Calculated properties

Lu2Sn2O7 (Fd-3m)
functional: HSE06 hybrid DFT
median energy of optical transitions: 10.79 eV

hexagonal CdO(0001) surface (#194), 9.5 Å slab
functional: TASK
CBM depth below vacuum: 3.43 eV

O1-NiO₂, P_{O}, substitution level 1/18
functional: r²SCAN+D3(BJ)
remark: doubtful
energy of substitution: -1.58 eV

Cu2InAlS4 (I-42m), (100) surface, 10.8 Å film
functional: HSE06 hybrid DFT
calculated band gap Eg: 1.72 eV

Ba4PbAt4, (001) film, about 11 Å thick (on the ordered crystal's own axes), with Br for the outermost At
functional: TASK
calculated direct gap Eg,dir: 1.478 eV

orthorhombic Rb₂Pt₃Se₄ (#69), Cl_{Se}, 25% Cl doping
functional: r2SCAN meta-GGA
calculated maximum bandgap in the neighbourhood of the Fermi energy: 0.518 eV
calculated HOMO-LUMO energy gap ΔEHL: 0.000 eV

monoclinic SnGe₃C₄ (#8)
functional: r2SCAN meta-GGA
ΔE_mix vs. Cmmm GeC and Cmmm SnC: 32.98 meV per atom

monoclinic InCl₃ (#12)
functional: BEEF-vdW
average volume per atom: 29.1 Å³/atom

Pd3Ge4 (R-3m)
functional: GGA-PBEsol
N(E) within ~0.4 eV of EF: 0.376 states/eV per atom

alpha-cristobalite GeO₂, neutral V_{Ge}, Ge-rich limit, 24-atom supercell
functional: DFT-LDA
remark: doubtful: it includes the strain energy of another functional's geometry
ΔEf: 11.90 eV

rhombohedral CoSnF₆ (#148)
functional: r2SCAN meta-GGA
formation enthalpy: -2.56 eV/atom

Ga5Al2P7 (R3m), neutral P vacancy (site 3 of 7), 42-atom cell
functional: optB88-vdW
remark: doubtful: the moment doesn't fit the electron count, so bands are partly filled on this k-mesh
net spin magnetic moment per cell: 0.725 μB
largest local spin magnetic moment μ_spin: 0.148 μB